Crystal	Space group	System	Method	Mean NN distance [Å]	Vertical distance between the film's topmost and bottommost nuclei [Å]	Minimum interatomic distance [Å]
tetragonal NbV₅W₄	P4/mmm	(110) surface plane, 8.6 Å film	r²SCAN	2.582	6.495	2.530
tetragonal MgYSn₂	I4/mmm	(100) surface plane, 9.0 Å film	r²SCAN	3.197	7.000	3.154